Computed values

ωB97X-D3(BJ) run on the gas-phase reaction Si(CH3)2(N(CH3)2)2 + SiF(OH)(OSiH3)2 → Si(CH3)2(N(CH3)2)(OSiF(OSiH3)2) + HN(CH3)2, second reactant: a molecular model of a silanol beside a fluoride; surface modeled: silica finished: r_Si–O (new bond in product 1) = 1.66 angstrom, Si-O Mayer BO (bond formed, product 1) = 1.05, Hirshfeld charge q(Si) at the first product's reaction site = 0.47 e, length of the newly formed H–N bond in the second product = 1.01 angstrom, second-product Mayer bond order for the newly created H–N bond = 0.98
B3LYP-D4/C-PCM run on second transition state in the aqueous cleavage of the Si-O bond of Si(OSiH3)F2-OSiH3 (a cluster model of SiO2) by two HF, 3 further explicit waters, etchant at 1 mol/L, its parts already together, associative path; at this point: 2 H transfers finished: length of the Si–O bond to the leaving group = 1.840 angstrom, imaginary frequency magnitude = 400 cm^-1
ωB97X-D3(BJ) run on the transition state of the gas-phase reaction CH3C(O)OH + cyclo[OSiH2OSiH2OSiH2] → CH3C(O)OSiH2OSiH2OSiH2OH, singlet path; second reactant: a molecular model of a siloxane ring of three Si; surface modeled: silica finished: r_Si–O (forming bond) = 1.80 angstrom, Mayer bond index for the forming Si-O bond = 0.76
B3LYP-D4/C-PCM run on third transition state in the aqueous cleavage of the Si-O bond of Si(OSiH3)(OH)2-OSiH3 (a cluster model of SiO2) by water (helped by F⁻), 3 further explicit waters, etchant at 1 mol/L, associative path; at this point: H transfer finished: length of the Si–O bond to the leaving group = 1.868 angstrom, imaginary frequency magnitude = 53 cm^-1
B3LYP-D4/C-PCM run on third transition state in the aqueous cleavage of the Si-O bond of Si(OH)F2-OH by HF, 3 further explicit waters, etchant at 1 mol/L, associative path; at this point: Si-O breaks (remark: the vibrations don't confirm a saddle) finished: length of the Si–O bond to the leaving group = 2.644 angstrom, imaginary frequency magnitude = 21 cm^-1
B3LYP-D4/C-PCM run on aqueous-phase SiF3-OSi(OH)2F, before any attack on the bond shown by the dash finished: length of the Si–O bond to the leaving group = 1.580 angstrom
B3LYP-D4/C-PCM run on intermediate in the aqueous cleavage of the Si-O bond of Si(NH2)2(OH)-OSiH3 (a cluster model of silicon oxynitride) by F⁻, 3 further explicit waters, etchant at 1 mol/L, associative path; at this point: adduct finished: length of the Si–O bond to the leaving group = 1.779 angstrom, length of the new Si-F bond = 1.764 angstrom, angle between the newly formed bond and the leaving-group bond = 179 degrees
B3LYP-D4/C-PCM run on TS3 (aqueous Si–O cleavage by NH2O⁻, Si(OSiH3)2(OH)-OSiH3 cluster model of SiO2), 3 further explicit waters, etchant at 1 mol/L, associative path; at this point: Si-O breaks and H transfer finished: length of the Si–O bond to the leaving group = 1.735 angstrom, imaginary frequency magnitude = 905 cm^-1
B3LYP-D4/C-PCM run on fourth transition state in the aqueous cleavage of the Si-O bond of SiF3-OAs(OH)2 (a cluster model of arsenic-doped oxide) by water, 3 further explicit waters, in pure water, associative path; at this point: Si-O breaks finished: length of the Si–O bond to the leaving group = 2.507 angstrom, imaginary frequency magnitude = 43 cm^-1
ωB97X-D3(BJ) run on the gas-phase protolysis SiCl4 + HCOOH → SiCl3OCHO + HCl finished: r_Si–O (new bond in product 1) = 1.66 angstrom, Si-O Mayer BO (bond formed, product 1) = 1.15, q_Si (Hirshfeld, product 1) = 0.41 e, length of the newly formed H–Cl bond in the second product = 1.28 angstrom, second-product Mayer bond order for the newly created H–Cl bond = 0.99
B3LYP-D4/C-PCM run on TS1 for Si-O cleavage of Si(OSiH3)2(OH)-OH (SiO2 cluster model) by HF + H3O⁺ in aqueous solution, 3 further explicit waters, etchant at 1 mol/L, its parts already together, associative path; at this point: Si-F forms and H transfer finished: length of the Si–O bond to the leaving group = 1.658 angstrom, imaginary frequency magnitude = 228 cm^-1, length of the partially formed Si-F bond = 2.224 angstrom, angle between the forming bond and the leaving-group bond = 80 degrees
ωB97X-D3(BJ) run on the gas-phase reaction Si(CH3)3(OCH3) + Si(OH)(OSiH3)3 → Si(CH3)3(OSi(OSiH3)3) + CH3OH, second reactant: a molecular model of a lone silanol; surface modeled: silica finished: distance between the Si and O atoms of the reacting bond in the first reactant = 1.66 angstrom, first-reactant Mayer bond order for the Si–O bond that undergoes reaction = 1.12, Hirshfeld partial charge on the Si atom of the first reactant = 0.43 e, reacting H-O bond distance in reactant 2 = 0.96 angstrom, Mayer bond index for the H-O bond that reacts in the second reactant = 0.93
ωB97X-D3(BJ) run on intermediate of the gas-phase reaction Hf(CH3O)3Cp + cyclo[OSiH2OSiH2] → Hf(OSiH2OSiH2OCH3)(CH3O)2Cp, singlet, with both the old and the new bonds; second reactant: a molecular model of a siloxane ring of two Si; surface modeled: silica finished: Si-O bond distance (bond that forms during the reaction) = 1.84 angstrom, Mayer bond order of the Si–O bond formed in the reaction = 0.63
ωB97X-D3(BJ) run on Si(CH3)3(OCH3)···Si(OH)(NH2)3 pre-reactive complex leading to Si(CH3)3(OSi(NH2)3) + CH3OH in the gas phase, singlet; second reactant: a molecular model of a silanol on nitride; surface modeled: silicon nitride finished: Si-O bond length (bond that breaks during the reaction) = 1.67 angstrom, Mayer bond index of the Si-O bond that the reaction cleaves = 1.01, H-O bond length (bond that breaks during the reaction) = 0.97 angstrom, Mayer bond index of the H-O bond that the reaction cleaves = 0.92, Si-O bond distance (bond that forms during the reaction) = 3.97 angstrom, Mayer bond order of the Si–O bond formed in the reaction = 0.00
ωB97X-D3(BJ) run on gas-phase reaction Si(CH3)3(OCH3) + C6H5OH → Si(CH3)3(OC6H5) + CH3OH, second reactant: a molecular model of a phenolic hydroxyl; surface modeled: an oxidised carbon mask, or a resist finished: r_Si–O (new bond in product 1) = 1.67 angstrom, Si-O Mayer BO (bond formed, product 1) = 1.07, q_Si (Hirshfeld, product 1) = 0.44 e, length of the newly formed H–O bond in the second product = 0.96 angstrom, second-product Mayer bond order for the newly created H–O bond = 0.98
B3LYP-D4/C-PCM run on the second transition state in the aqueous cleavage of the Si-O bond of Si(OH)2F-OSiH3 (a cluster model of SiO2) by water (helped by F⁻), 3 further explicit waters, etchant at 1 mol/L, associative path; at this point: H transfer (remark: the vibrations don't confirm a saddle) finished: length of the Si–O bond to the leaving group = 1.683 angstrom, imaginary frequency magnitude = 19 cm^-1
B3LYP-D4/C-PCM run on first transition state in the aqueous cleavage of the Si-O bond of Si(OCH3)2(CH=CH2)-OCH3 by OH⁻, 3 further explicit waters, etchant at 1 mol/L, associative path; at this point: Si-O forms finished: length of the Si–O bond to the leaving group = 1.660 angstrom, imaginary frequency magnitude = 128 cm^-1, length of the partially formed Si-O bond = 2.510 angstrom, angle between the forming bond and the leaving-group bond = 76 degrees
B3LYP-D4/C-PCM run on third intermediate in the aqueous cleavage of the Si-O bond of Si(OSiH3)2(OH)-OSiH3 (a cluster model of SiO2) by water (helped by H2PO4⁻), 3 further explicit waters, etchant at 1 mol/L, associative path; at this point: adduct finished: length of the Si–O bond to the leaving group = 2.004 angstrom
B3LYP-D4/C-PCM run on second intermediate in the aqueous cleavage of the Si-O bond of Si(OH)F2-OSiH3 (a cluster model of SiO2) by HF with H3O⁺, 3 further explicit waters, etchant at 1 mol/L, its parts already together, associative path; at this point: adduct finished: length of the Si–O bond to the leaving group = 1.838 angstrom
B3LYP-D4/C-PCM run on second intermediate in the aqueous cleavage of the Si-O bond of SiF2-O in the ring SiF2O(SiH2O)4 (a cluster model of SiO2) by HF2⁻, 3 further explicit waters, etchant at 1 mol/L, associative path; at this point: adduct finished: length of the Si–O bond to the leaving group = 1.812 angstrom
B3LYP-D4/C-PCM run on third intermediate in the aqueous cleavage of the Si-O bond of Si(OH)3-OH by H2O2 (keeping its O-O bond), 3 further explicit waters, etchant at 1 mol/L, associative path; at this point: adduct finished: length of the Si–O bond to the leaving group = 1.917 angstrom
B3LYP-D4/C-PCM run on first transition state in the aqueous cleavage of the Si-O bond of Si(OPO(OH)2)(OSiH3)2-OSiH3 (a cluster model of SiO2) by F⁻, 3 further explicit waters, etchant at 1 mol/L, associative path; at this point: Si-F forms and H transfer finished: length of the Si–O bond to the leaving group = 1.678 angstrom, imaginary frequency magnitude = 164 cm^-1, length of the partially formed Si-F bond = 2.181 angstrom, angle between the forming bond and the leaving-group bond = 179 degrees
B3LYP-D4/C-PCM run on TS3 (aqueous Si–O cleavage by HF2⁻, Si(OSiH3)(OH)2-OH cluster model of SiO2), 3 further explicit waters, etchant at 1 mol/L, associative path; at this point: Si-O breaks finished: length of the Si–O bond to the leaving group = 2.254 angstrom, imaginary frequency magnitude = 142 cm^-1